r²SCAN+U gives LiBaNpF8 [P1] an E_f of -3.6 eV/atom.
r²SCAN gives Mg6RhBi2 [#189] a number of 4d electrons per rhodium atom in filled states of 9.1, a band center ε_4d − E_F of occupied Rh states of -1.97 eV, a number of 6s electrons per bismuth atom in filled states of 1.9, a band center ε_6s − E_F of occupied Bi states of -11.14 eV, a number of 6p electrons per bismuth atom in filled states of 4.7 and a band center ε_6p − E_F of occupied Bi states of -2.62 eV.
r²SCAN+rVV10 predicts that YMgSb [#139] has a mean atoms-in-molecules (AIM) basin volume for Y of 18.2 Å3, a mean atoms-in-molecules (AIM) basin volume for Mg of 11.6 Å3 and a mean atoms-in-molecules (AIM) basin volume for Sb of 44.5 Å3.
r²SCAN+rVV10 gives La5BiSb4 [#166] an α_s (opaque sample) of 61 %, a visible light transmission (VLT) through a 10 nm film of 38 %, a width of the hyperbolic region of 0.00 eV and an average interband contribution to Im(ε) in the 800–2500 nm range of 11.
r²SCAN gives CaSc3Al8 [P3m1] a width of the hyperbolic region of 0.00 eV and an average interband contribution to Im(ε) in the 800–2500 nm range of 38.
r²SCAN+rVV10 gives YAsS4 [P-1] a bulk modulus B of 22 GPa.
HSE06 gives Bi4SnS7 [#11] a computed band gap of 1.2 eV.
r²SCAN+rVV10 predicts that In2Bi [Immm] has a λ_dip (reflectance) of 490 nm and a reflectance at the dip minimum of 75 %.
HSE06 predicts that Rb4U5O16Cl2 [#14] has a computed direct band gap of 3.47 eV, a computed band gap including spin-orbit coupling of 3.03 eV and a computed minimum direct band gap with spin-orbit coupling of 3.07 eV.
r²SCAN+rVV10 gives C34H32Cl4CuN6O2 [#2] a V_zz at the Cu nucleus of -4.64 ×10²¹ V/m², a η of the EFG at Cu of 0.13, an unsigned quadrupole coupling constant (QCC) of Cu of 24.7 MHz, a highest NQR transition frequency for Cu of 12.4 MHz, a V_zz at the O nucleus of -19.1 ×10²¹ V/m² and a η of the EFG at O of 0.89.
r²SCAN gives ZrTiB4 [#191] a ρλ figure of merit along the worst transport axis of 29.0 ×10⁻¹⁶ Ω m².
r²SCAN+rVV10 gives Ra2NH [#164] an in-plane (ab) electron effective mass of 0.27 mₑ and an electron effective mass along the c axis of 0.23 mₑ.
HSE06 gives Pt2HfSn [#63] a computed band gap of 0.0 eV.
r²SCAN predicts that TmMgGa [#189] has a lightness in the CIE L*a*b* color space of 83, a CIELAB a* of 0.00, a yellowness (b*) of 2 and a chroma in the CIE L*a*b* colour space of 2.
r²SCAN gives Ca2Rh3Ir3B4 [#10] a NN Ir–B separation of 2.17 angstrom, a NN Rh–B separation of 2.17 angstrom and a nearest-neighbour spacing d(Ca–Ca) of 2.92 angstrom.
r²SCAN predicts that Ag5ZnAl2 [#55] has an unsigned quadrupole coupling constant (QCC) of Al of 1.34 MHz and a highest NQR transition frequency for Al of 0.377 MHz.